First-principles data

r²SCAN run on tetragonal Ti₅GaSb₂ (I4/mcm) finished: bulk modulus K = 128 GPa
r²SCAN run on KNaS (Pnma) finished: bulk modulus K = 28 GPa